Computed values

According to rev-vdW-DF2, the reaction Ru(Me-amd)2(CO)2(g) → Ru(s) + 1/2 C2H4(g) + 4 HCN(g) + 2 CO(g) + 3 CH4(g) (Me-amd: N,N'-dimethylacetamidinate) (remark: this method missed its lab check, putting depositions too far uphill) has an electronic reaction energy of 6.38 eV, a reaction free energy with each gas at 1 bar (200 °C) of -0.31 eV, a reaction free energy with each gas at 1 bar (300 °C) of -1.54 eV and a reaction free energy with each gas at 1 bar (400 °C) of -2.77 eV. According to PBEsol ΔSCF on HSE06 geometries, a Si atom (bonded to 1 H at 1.48 Å and 3 Si at 2.31 to 2.34 Å; bonded to the added H; 5.4 Å into the Si from the interface) at a Si vacancy with added 2 H (charge -1; spin moment 1 μB; 4.3 Å into the Si from the interface) in a stack of Si3N4/Si(001) interface (remark: atoms' shifts narrowly missed their lab check; one small model of the interface; the frozen core made Si's shifts 12% too large in test molecules) has an initial-state part of the Si 2p shift (relative to the same atom without the defect) of -0.55 eV and a final-state (screening) part of the Si 2p shift (relative to the same atom without the defect) of 0.15 eV. At the detailed balance with unit sticking on RPBE//rev-vdW-DF2 level, single-atom I adsorbate on the W(110) facet (remark: the same calculation in rev-vdW-DF2 missed its lab check on binding energies) shows a log10 of the desorption rate constant in s⁻¹ (200 °C) of -17.4, a log10 of the desorption rate constant in s⁻¹ (300 °C) of -11.9 and a log10 of the desorption rate constant in s⁻¹ (400 °C) of -8.1. At the DD-PBE0 on HSE06 geometries level, a Mo interstitial defect (Mo_i) in m-hafnium dioxide (charge +3, spin 1/2, about C1 symmetry, nucleus: Hf with 7 O at 2.04 to 2.25 Å, 3.87 Å from the atom with the most spin) (remark: hardly checked against measurements for such a metal; the isotropic part lacks core polarization) shows an isotropic ¹⁷⁷Hf hyperfine coupling a of 9.05 MHz and an axial ¹⁷⁷Hf hyperfine coupling b (A∥ = a + 2b) of 0.69 MHz. At the r2SCAN level, an ordered alloy with Ga on 1 of 8 In sites in InP (space group F-43m) (neutral In7GaP8 cell of symmetry F-43m, in shear on (111) along [11-2], other stresses relaxed) shows a distance between the In-P neighbours that the load stretches most (at 0% shear strain) of 2.569 Å, a distance between the In-P neighbours that the load stretches most (at 1.4% shear strain) of 2.573 Å, a distance between the In-P neighbours that the load stretches most (at 3.5% shear strain) of 2.579 Å, a distance between the In-P neighbours that the load stretches most (at 7% shear strain) of 2.589 Å, a distance between the In-P neighbours that the load stretches most (at 10.5% shear strain) of 2.599 Å and a distance between the In-P neighbours that the load stretches most (at 14% shear strain) of 2.608 Å. At the harmonic transition-state theory on r²SCAN+rVV10//rev-vdW-DF2 level, the reaction AlH2* + CuI* → AlH2I* + Cu* on Cu(111) (remark: the same calculation in rev-vdW-DF2 missed its lab check on barriers; close to its periodic image, so may depend on the cell's size; a lower minimum lies just before the saddle) shows a log10 of the forward rate constant in s⁻¹ (200 °C, per site at unit coverages) of 12.2, a log10 of the forward rate constant in s⁻¹ (300 °C, per site at unit coverages) of 12.4 and a log10 of the forward rate constant in s⁻¹ (400 °C, per site at unit coverages) of 12.5. According to B2GP-PLYP-D3(BJ)//ωB97X-D3(BJ), the gas-phase dissociation SiMe2(NH2)2 → SiMe(NH2)2 + CH3 (remark: not checked against measurements) has a bond dissociation energy at 0 K of 3.87 eV. According to rev-vdW-DF2//r²SCAN+rVV10, the etch step (*Si)SiH3 → *SiH + SiH2(g) (SiH2 leaving) on Si(111):H with one H per top Si (1.15 nm² cell) (remark: r2SCAN+rVV10 missed its lab check on barriers; a structure isn't fully relaxed; no saddle was found) has an activation barrier of 2.77 eV.